We ran rSCAN on vacancy-ordered double perovskite Br6Rb2Sn (remark: doubtful: it includes the strain energy of another functional's geometry) and found that its heat of formation is -1.50 eV atom⁻¹.